First-principles data

We ran HISS on rhombohedral NaZnCl3 (R-3) (in the NaMnCl3 lattice) and found that its computed band-gap energy is 6.15 eV. When CaNiZn (Imma) is calculated with HSEsol, the computed band-gap energy is 0.00 eV.